First-principles data

| formula | system | theory | remark | result |
|---|---|---|---|---|
| amorphous Si3N4 with surface densities of 4.3 NH2 and 4.3 NH per nm² | Mo(C6H6)2 adsorbed on a full inhibitor layer of acetylacetone (enol) (bound by Hacac + NH2* → C5H7O2* + NH3; 3.4 per nm²), less one molecule per cell,, 1.16 nm² supercell | transition-state theory on HSE06-D3(BJ)//r2SCAN+rVV10 | not checked against measurements; a structure isn't fully relaxed; one patch of a glass that a learned potential made; the slab has a lower form; with estimated vibrations | activation energy of non-dissociative desorption at 250 °C (Arrhenius) 0.61 eV; decadic logarithm of the molecular desorption rate constant in s⁻¹ at 150 °C 9.2; decadic logarithm of the molecular desorption rate constant in s⁻¹ at 250 °C 10.6; decadic logarithm of the molecular desorption rate constant in s⁻¹ at 350 °C 11.5 |
| Ge(100)-(2×1), with one H on each dimer atom | AsH3 adsorbed, 1.28 nm² cell | optB88-vdW//r2SCAN+rVV10 | not checked against measurements | adsorption energy for molecular (undissociated) adsorption, negative if favorable -0.26 eV |
| Cu(100) with 0.5 ML Cl in fourfold hollows, c(2×2) | reaction Cl* + MoO2Cl2 → MoO2Cl3* (bound by one of its O in the place of that Cl), 1.01 nm² supercell | r2SCAN+rVV10 | the saddle may be that of another motion | Mo–Cl separation at the saddle point for the bond that forms 2.35 angstrom; O–Cu separation at the saddle point for the bond that forms 2.04 angstrom; Cl-Cu interatomic distance at the TS geometry (min. of 4 bonds broken in the reaction) 3.46 angstrom; longest of the 4 scissile Cl–Cu bond lengths in the TS geometry 4.56 angstrom; lower limit on the imaginary-mode wavenumber at the TS 20 cm⁻¹ |
| bare TaN(100) (cubic, distorted) | reaction SiMe3(NMe2) → C5H14NSi* + H* (by C-H scission, on the surface's metal atoms; SiMe3(NMe2) = (dimethylamino)trimethylsilane), supercell area 1.54 nm², p_gas = 10 Pa | transition-state theory on r2SCAN+rVV10 | this method missed its lab check on sticking probabilities; a structure isn't fully relaxed; the ideal slab's distortion is peculiar to this cell | Arrhenius activation energy Ea with the adsorbed state as initial state, T = 250 °C 0.59 eV; lg(A/s⁻¹) for the forward reaction of the adsorbed reactant, T = 250 °C 12.4; decadic logarithm of the rate coefficient in s⁻¹ for reaction out of the adsorbed state at 250 °C 6.8; log10(k_rev/s⁻¹) at 250 °C -5.6; log10 of the reaction probability per surface collision at 250 °C -0.4 |